compound, symmetry, method, mass density [g/cm³], E_hull (compound itself excluded from the hull) [meV atom⁻¹], cohesion energy [eV atom⁻¹], DOS at the Fermi level [per eV per atom]
Ag₂GeTeSe₂, Imm2, r²SCAN, 5.74, 23, 3.01, 0.01